DFT results

Ba3Cu2Fe2O5Se2 in I4/mmm, neutral Se-site vacancy, 28-atom host supercell, chemical potentials taken from the elemental phases / BEEF-vdW (remark: not the ground state; doubtful: it includes the strain energy of another functional's geometry) / formation energy E_f: 2.17 eV
Pb5CdSe3Te3 in Pmm2, neutral Te vacancy (site 3 of 3), 24-atom cell, from the pure elements / r2SCAN+rVV10 / formation energy E_f: 2.42 eV
Ca3YPt4 in I4/mmm, neutral antisite Y on the Ca sublattice (8-fold site), 32-atom host supercell, chemical potentials taken from the elemental phases / DFT-r2SCAN (remark: doubtful) / formation energy E_f: -1.05 eV
BaCaCuBiO5 in P4mm, neutral Ca-site vacancy, 36-atom host supercell, chemical potentials taken from the elemental phases / DFT-PBEsol (remark: doubtful) / formation energy E_f: 7.12 eV
ordered In0.25Ga0.75As in Pmm2, neutral Cu in an interstitial position, 32-atom host supercell, chemical potentials taken from the elemental phases / DFT-PBEsol (remark: doubtful: the cell, or its vacuum, may be too small for this result) / formation energy E_f: 1.75 eV
Mg3Ni2Ga in Fd-3m, neutral Ga-site vacancy, 24-atom host supercell, chemical potentials taken from the elemental phases / DFT-HSE06 (remark: doubtful: it includes the strain energy of another functional's geometry) / formation energy E_f: 2.75 eV
BaSb in P-62m, neutral Sb vacancy (site 1 of 2), 36-atom cell, Ba-rich / r2SCAN+D3(BJ)-ATM (remark: doubtful: it includes the strain energy of another functional's geometry) / formation energy E_f: -0.59 eV
Ni3Ga7 in Im-3m, neutral Ni self-interstitial, 40-atom host supercell, Ga-rich regime / r2SCAN+rVV10 / formation energy E_f: 1.53 eV
Cs2LiTlCl6 in Fm-3m, neutral Cl-site vacancy, 30-atom host supercell, chemical potentials taken from the elemental phases / DFT (LDA) (remark: doubtful: it includes the strain energy of another functional's geometry) / formation energy E_f: 1.89 eV
GaAl7Sb8 in Cm, neutral Ga-on-Sb antisite (site 3 of 8), 32-atom cell, from the pure elements / DFT-r2SCAN (remark: doubtful) / formation energy E_f: 2.06 eV
Mg5Sc4 in I4/mmm, neutral Mg-site vacancy (next to 8 Mg and 4 Sc), 27-atom host supercell, Sc-rich regime / DFT-PBEsol / formation energy E_f: 0.98 eV
ScRh2PtB in P4/mmm, neutral antisite Rh on the Pt sublattice, 30-atom host supercell, chemical potentials taken from the elemental phases / r2SCAN+SOC (remark: doubtful: it includes the strain energy of another functional's geometry) / formation energy E_f: 0.11 eV
LaMn2Rh3 in P6/mmm, neutral antisite La on the Mn sublattice, 36-atom host supercell, chemical potentials taken from the elemental phases / PET-OMat-S (machine-learned potential) / formation energy E_f: 0.22 eV
In3Al5N7P in P3m1, neutral antisite In on the Al sublattice (site 5 of 5), 48-atom host supercell, chemical potentials taken from the elemental phases / DFT-PBEsol / formation energy E_f: 1.84 eV
Ba3ZrCr2O9 in P-3m1, neutral O-site vacancy (next to 2 Cr), 30-atom host supercell, chemical potentials taken from the elemental phases / DFT-HSE06 (remark: doubtful: it includes the strain energy of another functional's geometry) / formation energy E_f: 1.57 eV
MgNi4O8 in R-3m, neutral Ni-site vacancy (site 2 of 2), 26-atom host supercell, chemical potentials taken from the elemental phases / DFT-r2SCAN / formation energy E_f: 5.86 eV